neutral complex [Ti(HCO₃)(OH)₃(H₂O)₂] in water, distorted octahedral, singlet, ligand bound by 1 O, protonated at O; ligand, in any protonation state: carbonate by ωB97M-V/SMD//B3LYP-D4 with no outer waters => intrinsic atomic orbital partial charge on titanium 1.49 e, intrinsic atomic orbital charge on the carbonate ligand -0.66 e, average intrinsic atomic orbital (IAO) charge per coordinated water molecule 0.15 e, ⟨q_IAO⟩ of the OH ligands -0.38 e, partial charge on the most positive H atom from intrinsic atomic orbital analysis 0.434 e
anatase TiO2 with 4 La for Ti and 2 O vacancies in 8 formula units, lowest arrangement found, stress-free by HSE06 on r2SCAN+rVV10 geometries (remark: the same calculation in r2SCAN+rVV10 missed its lab check; the rutile cell is probably only metastable; the rutile cell is partly reconstructed; the anatase cell is probably only metastable; the anatase cell is partly reconstructed; these methods wrongly put other TiO2 phases below rutile) => relative energy (rutile = 0) -344.0 meV per formula unit
the reaction MoOCl4* → MoCl4* + O* on Mo(110) precovered with 8.0 Cl per nm², 1.12 nm² cell by r2SCAN+rVV10//rev-vdW-DF2 (remark: the same calculation in rev-vdW-DF2 missed its lab check on clean surfaces' barriers; the layer rearranges into a higher form than its reference, and a lower one may exist; an adsorbed state may be short-lived) => reaction barrier measured from the adsorbed reactant 0.42 eV
bare, unpassivated (001) surface of the C54 polymorph of TiSi₂, N atom (bonded to 2 H and N) of intact adsorbed N2H4, adsorbed at an areal density of 0.64/nm² by PBEsol ΔSCF on r2SCAN+rVV10 geometries (remark: its lab check passed, but had no case like this; the thin slab distorts; the surface is metastable, as it has a lower form) => N 1s core-level binding energy (CLBE, Fermi-level reference, aligned to one measured peak) 400.05 eV
monoclinic ZrO₂ in P2₁/c, no. 14, complex of H in an interstitial position and the O self-interstitial (Hᵢ–Oᵢ), q = -1 by r²SCAN (remark: such values missed their lab check) => ΔEB(O 1s) w.r.t. perfect bulk (initial-state approx., 1 atom, 0.5 Å from defect center) 0.23 eV, ΔEB(O 1s) w.r.t. perfect bulk (initial-state approx., 1 atom, 2.2 Å from defect center) -0.31 eV, ΔEB(O 1s) w.r.t. perfect bulk (initial-state approx., 1 atom, 2.3 Å from defect center) -0.28 eV, initial-state O 1s core-level binding-energy shift relative to the perfect crystal (single atom 2.4 Å from the defect center, lower value of the 2 inequivalent sites at that distance) -0.57 eV, initial-state O 1s core-level binding energy shift relative to the pristine crystal for an atom 2.4 Å from the defect center (higher value of 2 inequivalent site types at that distance) -0.12 eV, ΔEB(O 1s) w.r.t. perfect bulk (initial-state approx., 1 atom, 2.6 Å from defect center) -0.38 eV
beta-Ga₂O₃, Br atom occupying an O lattice site (BrO), most stable configuration of each charge state by HSE (remark: not checked against measurements) => lowest principal value of the elastic dipole tensor for q = +1, EF = E_VBM (positive = expansive) 12.5 eV, intermediate principal value of the elastic dipole tensor (positive = expansive) for charge state +1, Fermi level at the VBM 14.2 eV, highest elastic dipole principal value for the defect with charge +1, Fermi level at the top of the valence band (expansion positive) 20.0 eV
reaction Al(CH3)2(Cp)* → Al(CH3)(Cp)* + CH3* on Al-terminated RuAl(100) by optB88-vdW//rev-vdW-DF2 (remark: the same calculation in rev-vdW-DF2 missed its lab check) => reaction barrier measured from the adsorbed reactant 0.78 eV, ETS − E(gas-phase reactant) -0.88 eV
gas-phase ion-pair formation e⁻ + GaCl(NMe3) → GaCl⁻ + NMe3⁺ + e⁻ by ωB97M-V//ωB97X-D3(BJ) (remark: not checked against measurements) => thermodynamic threshold energy at 0 K 8.12 eV